Simulation summary

Compound; Space group; Theory; Result
CuTl2AsO4; P2_1/c, no. 14; r²SCAN; "m*_DOS (electrons) 1.9 m_e; effective conduction band density of states (300 K) 6.4e+19 cm^-3; ΔE to next CB 0.00 eV; effective mass of a hole (m*_h) 7.4 m_e; density-of-states mass m_d* for holes 9.2 m_e; effective density of states in the valence band at 300 K 7e+20 cm^-3"
La2GeO4Se; Pbcm, no. 57; r²SCAN; "m*_DOS (electrons) 3.7 m_e; effective conduction band density of states (300 K) 1.8e+20 cm^-3; ΔE to next CB 0.00 eV; effective mass of a hole (m*_h) 1.0 m_e; density-of-states mass m_d* for holes 4.6 m_e; effective density of states in the valence band at 300 K 2.4e+20 cm^-3"
C11H21N3; Cc, no. 9; r²SCAN+rVV10; "m*_DOS (electrons) 1.4 m_e; effective conduction band density of states (300 K) 4e+19 cm^-3; ΔE to next CB 0.30 eV; effective mass of a hole (m*_h) 20 m_e; density-of-states mass m_d* for holes 11 m_e; effective density of states in the valence band at 300 K 9.2e+20 cm^-3"
LiRa2IO6; Fm-3m; r²SCAN; "m*_DOS (electrons) 0.55 m_e; effective conduction band density of states (300 K) 1e+19 cm^-3; ΔE to next CB 3.36 eV; effective mass of a hole (m*_h) 3.1 m_e; density-of-states mass m_d* for holes 12 m_e; effective density of states in the valence band at 300 K 1.1e+21 cm^-3"
MoWSe4; P-3m1, no. 164; r²SCAN+rVV10; "m*_DOS (electrons) 2.2 m_e; effective conduction band density of states (300 K) 8.4e+19 cm^-3; ΔE to next CB 0.15 eV; effective mass of a hole (m*_h) 1.2 m_e; density-of-states mass m_d* for holes 1.0 m_e; effective density of states in the valence band at 300 K 2.5e+19 cm^-3"
V3MgO6; P1, no. 1; r²SCAN+U; "m*_DOS (electrons) 3.9 m_e; effective conduction band density of states (300 K) 2e+20 cm^-3; CB1–CB2 separation within the CBM spin channel 0.42 eV; separation between the spin-up and spin-down conduction band minima 1.07 eV; effective mass of a hole (m*_h) 4.6 m_e; density-of-states mass m_d* for holes 5.6 m_e"
V2Rb3Cl9; P6_3/mmc, no. 194; r²SCAN+U+rVV10; "m*_DOS (electrons) 1.2 m_e; effective conduction band density of states (300 K) 3.5e+19 cm^-3; CB1–CB2 separation within the CBM spin channel 0.00 eV; separation between the spin-up and spin-down conduction band minima 1.08 eV; effective mass of a hole (m*_h) 4.1 m_e; density-of-states mass m_d* for holes 4.1 m_e"
Cs3K2AuSb2; R-3m; r²SCAN+rVV10; "m*_DOS (electrons) 0.89 m_e; effective conduction band density of states (300 K) 2.1e+19 cm^-3; ΔE to next CB 0.00 eV; effective mass of a hole (m*_h) 1.4 m_e; density-of-states mass m_d* for holes 4.0 m_e; effective density of states in the valence band at 300 K 2e+20 cm^-3"
CdPbRb2F6; Fm-3m, no. 225; r²SCAN; "m*_DOS (electrons) 1.8 m_e; effective conduction band density of states (300 K) 6e+19 cm^-3; ΔE to next CB 1.74 eV; effective mass of a hole (m*_h) 0.92 m_e; density-of-states mass m_d* for holes 2.5 m_e; effective density of states in the valence band at 300 K 9.8e+19 cm^-3"
C18H8Cl4O2; C2/c, no. 15; r²SCAN+rVV10; "m*_DOS (electrons) 2.5 m_e; effective conduction band density of states (300 K) 9.9e+19 cm^-3; ΔE to next CB 0.00 eV; effective mass of a hole (m*_h) 3.7 m_e; density-of-states mass m_d* for holes 5.2 m_e; effective density of states in the valence band at 300 K 3e+20 cm^-3"
TiKRbO3; P2_1/m, no. 11; r²SCAN; "m*_DOS (electrons) 3.1 m_e; effective conduction band density of states (300 K) 1.4e+20 cm^-3; ΔE to next CB 0.59 eV; effective mass of a hole (m*_h) 3.1 m_e; density-of-states mass m_d* for holes 7.4 m_e; effective density of states in the valence band at 300 K 5.1e+20 cm^-3"
rutile ZnF2; -; r²SCAN; "m*_DOS (electrons) 0.45 m_e; effective conduction band density of states (300 K) 7.6e+18 cm^-3; effective mass of a hole (m*_h) 2.8 m_e; density-of-states mass m_d* for holes 4.7 m_e; effective density of states in the valence band at 300 K 2.6e+20 cm^-3; splitting of the top two valence bands 0.00 eV"
C10H13N3O; P-1, no. 2; r²SCAN+rVV10; "m*_DOS (electrons) 4.9 m_e; effective conduction band density of states (300 K) 2.7e+20 cm^-3; ΔE to next CB 0.15 eV; effective mass of a hole (m*_h) 14 m_e; density-of-states mass m_d* for holes 11 m_e; effective density of states in the valence band at 300 K 9.1e+20 cm^-3"
SiO2; C2/c, no. 15; r²SCAN; "m*_DOS (electrons) 0.62 m_e; effective conduction band density of states (300 K) 1.2e+19 cm^-3; ΔE to next CB 2.89 eV; effective mass of a hole (m*_h) 6.5 m_e; density-of-states mass m_d* for holes 14 m_e; effective density of states in the valence band at 300 K 1.3e+21 cm^-3"
C14H12Cl4Sn; C2/c, no. 15; r²SCAN+rVV10; "m*_DOS (electrons) 3.0 m_e; effective conduction band density of states (300 K) 1.3e+20 cm^-3; ΔE to next CB 0.00 eV; effective mass of a hole (m*_h) 3.1 m_e; density-of-states mass m_d* for holes 4.3 m_e; effective density of states in the valence band at 300 K 2.3e+20 cm^-3"
KPuO3Cl; P21/m; r²SCAN; "m*_DOS (electrons) 19 m_e; effective conduction band density of states (300 K) 2.1e+21 cm^-3; CB1–CB2 separation within the CBM spin channel 0.04 eV; effective mass of a hole (m*_h) 17 m_e; density-of-states mass m_d* for holes 15 m_e; effective density of states in the valence band at 300 K 1.5e+21 cm^-3"
Li2SiSe3; Cmc2_1, no. 36; r²SCAN; "m*_DOS (electrons) 1.6 m_e; effective conduction band density of states (300 K) 5.1e+19 cm^-3; ΔE to next CB 0.21 eV; effective mass of a hole (m*_h) 1.3 m_e; density-of-states mass m_d* for holes 2.7 m_e; effective density of states in the valence band at 300 K 1.1e+20 cm^-3"
SnZn2Tl3F9; P-3m1, no. 164; r²SCAN; "m*_DOS (electrons) 2.6 m_e; effective conduction band density of states (300 K) 1.1e+20 cm^-3; ΔE to next CB 0.00 eV; effective mass of a hole (m*_h) 2.3 m_e; density-of-states mass m_d* for holes 3.4 m_e; effective density of states in the valence band at 300 K 1.5e+20 cm^-3"
CoMgO3; Pnma, no. 62; r²SCAN+U; "m*_DOS (electrons) 1.4 m_e; effective conduction band density of states (300 K) 4.2e+19 cm^-3; CB1–CB2 separation within the CBM spin channel 0.00 eV; separation between the spin-up and spin-down conduction band minima 0.50 eV; effective mass of a hole (m*_h) 2.6 m_e; density-of-states mass m_d* for holes 3.1 m_e"
UTl2S2F2; C2/m, no. 12; r²SCAN+rVV10; "m*_DOS (electrons) 1.8 m_e; effective conduction band density of states (300 K) 6.2e+19 cm^-3; CB1–CB2 separation within the CBM spin channel 0.02 eV; separation between the spin-up and spin-down conduction band minima 0.01 eV; effective mass of a hole (m*_h) 0.92 m_e; density-of-states mass m_d* for holes 0.97 m_e"
Ac2N2Se; C2/c, no. 15; r²SCAN; "m*_DOS (electrons) 0.42 m_e; effective conduction band density of states (300 K) 6.9e+18 cm^-3; ΔE to next CB 1.04 eV; effective mass of a hole (m*_h) 0.80 m_e; density-of-states mass m_d* for holes 2.7 m_e; effective density of states in the valence band at 300 K 1.1e+20 cm^-3"
RaFeN3; Cmcm; r²SCAN; "m*_DOS (electrons) 1.6 m_e; effective conduction band density of states (300 K) 5.2e+19 cm^-3; CB1–CB2 separation within the CBM spin channel 0.46 eV; effective mass of a hole (m*_h) 3.4 m_e; density-of-states mass m_d* for holes 8.6 m_e; effective density of states in the valence band at 300 K 6.4e+20 cm^-3"
TiGaTl2Cl6; P-1, no. 2; r²SCAN+U+rVV10; "m*_DOS (electrons) 1.7 m_e; effective conduction band density of states (300 K) 5.5e+19 cm^-3; CB1–CB2 separation within the CBM spin channel 0.03 eV; separation between the spin-up and spin-down conduction band minima 0.64 eV; effective mass of a hole (m*_h) 4.1 m_e; density-of-states mass m_d* for holes 3.6 m_e"
Rb3RuF6; P-1; r²SCAN; "m*_DOS (electrons) 9.0 m_e; effective conduction band density of states (300 K) 6.8e+20 cm^-3; CB1–CB2 separation within the CBM spin channel 1.68 eV; separation between the spin-up and spin-down conduction band minima 1.54 eV; density-of-states mass m_d* for holes 25 m_e; effective density of states in the valence band at 300 K 3.2e+21 cm^-3"
SnAg2BaTe3S; P1, no. 1; r²SCAN+rVV10; "m*_DOS (electrons) 0.36 m_e; effective conduction band density of states (300 K) 5.5e+18 cm^-3; ΔE to next CB 1.71 eV; effective mass of a hole (m*_h) 0.48 m_e; density-of-states mass m_d* for holes 0.54 m_e; effective density of states in the valence band at 300 K 1e+19 cm^-3"
IrCrGdO6; P-31c, no. 163; r²SCAN+U; "m*_DOS (electrons) 0.75 m_e; effective conduction band density of states (300 K) 1.6e+19 cm^-3; CB1–CB2 separation within the CBM spin channel 0.26 eV; separation between the spin-up and spin-down conduction band minima 3.19 eV; effective mass of a hole (m*_h) 1.9 m_e; density-of-states mass m_d* for holes 3.0 m_e"
FeMg6O8; Fm-3m, no. 225; r²SCAN+U; "m*_DOS (electrons) 1.3 m_e; effective conduction band density of states (300 K) 3.8e+19 cm^-3; CB1–CB2 separation within the CBM spin channel 0.22 eV; effective mass of a hole (m*_h) 44 m_e; density-of-states mass m_d* for holes 21 m_e; effective density of states in the valence band at 300 K 2.4e+21 cm^-3"
RbFe(HPO3)2; P63mc; r²SCAN+U; "m*_DOS (electrons) 12 m_e; effective conduction band density of states (300 K) 1e+21 cm^-3; CB1–CB2 separation within the CBM spin channel 0.00 eV; effective mass of a hole (m*_h) 2.1 m_e; density-of-states mass m_d* for holes 3.9 m_e; effective density of states in the valence band at 300 K 1.9e+20 cm^-3"
Li12K2Te7; P-3, no. 147; r²SCAN; "m*_DOS (electrons) 2.2 m_e; effective conduction band density of states (300 K) 7.9e+19 cm^-3; ΔE to next CB 0.11 eV; effective mass of a hole (m*_h) 0.96 m_e; density-of-states mass m_d* for holes 2.7 m_e; effective density of states in the valence band at 300 K 1.1e+20 cm^-3"
Sn2CeTlBr8; P2/m, no. 10; r²SCAN+U; "m*_DOS (electrons) 9.3 m_e; effective conduction band density of states (300 K) 7.1e+20 cm^-3; CB1–CB2 separation within the CBM spin channel 0.00 eV; separation between the spin-up and spin-down conduction band minima 0.48 eV; density-of-states mass m_d* for holes 19 m_e; effective density of states in the valence band at 300 K 2.1e+21 cm^-3"
Ga2SeO6; P4_2/mnm, no. 136; r²SCAN; "m*_DOS (electrons) 0.26 m_e; effective conduction band density of states (300 K) 3.3e+18 cm^-3; ΔE to next CB 1.60 eV; effective mass of a hole (m*_h) 1.6 m_e; density-of-states mass m_d* for holes 1.6 m_e; effective density of states in the valence band at 300 K 5.1e+19 cm^-3"
LuRbS2; R-3m, no. 166; r²SCAN+rVV10; "m*_DOS (electrons) 1.3 m_e; effective conduction band density of states (300 K) 3.6e+19 cm^-3; ΔE to next CB 2.45 eV; effective mass of a hole (m*_h) 0.80 m_e; density-of-states mass m_d* for holes 1.7 m_e; effective density of states in the valence band at 300 K 5.5e+19 cm^-3"